Ta₅Mn₄Ni in P4/mmm, at p = 16 GPa by r2SCAN → dilatation ΔV/V -5.615 %